crystal & space group & system & functional & result \\
\hline
Co1 Fe1 Mn1 & Cmmm & 1 + 1 superlattice & DFT-PBEsol & mean distance from Co to its 8 nearest neighbours 2.415 Å \\
Co1 Ir1 Ni2 Si6 V2 & Pm & 1 + 1 superlattice & DFT-HSE06 & mean distance from Co to its 8 nearest neighbours 2.323 Å; mean distance from Ir to its 8 nearest neighbours 2.424 Å \\